According to GGA-PBEsol, Ag2InGaO4 in P-3m1 (remark: without LO-TO splitting) has a highest optical phonon frequency at Γ of 659 1/cm.
According to GGA-PBEsol, tetragonal Mg2CoPN4 in I-42m has a density of 3.719 g cm⁻³, a mean nearest-neighbour (NN) spacing of 1.796 angstrom, a lattice parameter a of 4.362 angstrom, a c-axis lattice parameter of 9.130 angstrom and an average Co-site bond length (4 nearest neighbors) of 1.961 angstrom.